DFT results

p(2×1)-O/Mo(110) (0.5 ML, threefold hollow), C atom (in C12H30HfN3; bonded to 3 H and C; one of 6 alike) of reacted Hf(NEt2)4 (split into C12H30HfN3 (on O) and C4H10N (on Mo)), coverage 0.55 per nm² by PBEsol ΔSCF on r2SCAN+rVV10 geometries (remark: not checked against measurements; other products may be lower) => core-level C 1s binding-energy shift (relative to C bonded to 3 H and C in gaseous Hf(NEt2)4, after adding the adsorbate-free surface's work function) -0.28 eV
SiO2 on 4H-SiC(0001) and (000-1), C atom (bonded to 1 C at 1.52 Å and 3 Si at 1.97 to 1.98 Å; 1.6 Å from the defect's centre; 3.2 Å into the 4H-SiC from the interface at the C face (000-1) of 4H-SiC) at a Si vacancy (charge +2; 3.8 Å into the 4H-SiC from the interface at the C face (000-1) of 4H-SiC) in a stack by r2SCAN ΔSCF on HSE06 geometries (remark: atoms' shifts narrowly missed their lab check; one small model of the interface; atoms move off their sites) => defect-induced shift in the C 1s binding energy of the same atom 1.83 eV
fluorinated monoclinic HfO2(001), with 7.6 bridging F per nm², C atom (in C5HF6O2; bonded to H and 2 C) of reacted hexafluoroacetylacetone (enol) (split into C5HF6O2 (on Hf) and H (on O)), coverage 0.95 per nm² by PBEsol ΔSCF on r2SCAN+rVV10 geometries (remark: not checked against measurements; one of several forms of this termination; the surface is metastable, as it has a lower form; other products may be lower) => chemical shift ΔEb of the C 1s binding energy relative to the C site bonded to H and 2 C in gas-phase hfacH -1.14 eV
clean (110) surface of tantalum, C atom (in CH2O; bonded to 2 H and O, and to 2 Ta of the surface) of the adsorbed product of the step OMe* → H2C=O* + H* (earlier: OMe is adsorbed alone), coverage 0.81 per nm² by RPBE ΔSCF on r2SCAN+rVV10 geometries (remark: not checked against measurements; the product may have lower forms) => core-level C 1s binding-energy shift (relative to C bonded to 3 H and O in gaseous MeOH, after adding the adsorbate-free surface's work function) -2.50 eV
bare Ru(0001), C atom (bonded to N and 3 C; C-N 1.50 Å, C-C 1.52 to 1.53 Å) of intact adsorbed Mo(NtBu)2(NMe2)2, coverage 0.63 per nm² by PBEsol ΔSCF on r2SCAN+rVV10 geometries (remark: not checked against measurements; partly dissociated, with a bond stretched by over 18%) => core-level C 1s binding-energy shift (relative to C bonded to N and 3 C in gaseous Mo(NtBu)2(NMe2)2, after adding the adsorbate-free surface's work function) -0.24 eV
GaN(0001) with its top Ga layer fully capped by OH and H2O in a 3:1 ratio, C atom (in C6H8N, which has no bond to the surface; bonded to 2 C and N) of reacted aniline (turned into C6H8N (with H from the slab, with no bond to the surface)), coverage 0.95 per nm² by r2SCAN ΔSCF on r2SCAN+rVV10 geometries (remark: not checked against measurements; the slab has an unscreened polarization field; the surface is metastable, as it has a lower form; other products may be lower) => C 1s core-level shift (CLS) referenced to C bonded to N and 2 C atoms in gas-phase PhNH2 -0.08 eV, initial-state part of the C 1s shift (relative to C bonded to N and 2 C in gaseous aniline) 0.98 eV, final-state (screening) part of the C 1s shift (relative to C bonded to N and 2 C in gaseous aniline) -1.06 eV
hydroxylated α-cristobalite SiO2(101) (single silanols, 4.9 OH/nm²), C atom (in C5H14OSbSeSi; bonded to 3 H and Si; one of 3 alike) of the adsorbed product of the step O-Sb(OEt)2* + Se(SiMe3)2 → O-Sb(OEt)(Se(SiMe3))* + SiMe3(OEt) (earlier: Sb(OEt)3 binds at O-H and loses OEt as EtOH), coverage 0.61 per nm² by PBEsol ΔSCF on r2SCAN+rVV10 geometries (remark: not checked against measurements; the product may have lower forms; less sure, as electrons probably drifted into a level that the hole pulls down) => core-level C 1s binding-energy shift (relative to C bonded to 3 H and Si in gaseous Se(SiMe3)2) 0.02 eV
OH-terminated anatase TiO2(001) (4.7 terminal OH nm⁻²), C atom (bonded to H, O and C) of intact adsorbed MeCHO, coverage 0.78 per nm² by HSE06 ΔSCF on r2SCAN+rVV10 geometries (remark: not checked against measurements; the real surface's full reconstruction is left out; at best metastable, as a reacted form is lower; less sure, as electrons probably drifted into a level that the hole pulls down) => core-level C 1s binding-energy shift (relative to C bonded to H, O and C in gaseous MeCHO) -0.43 eV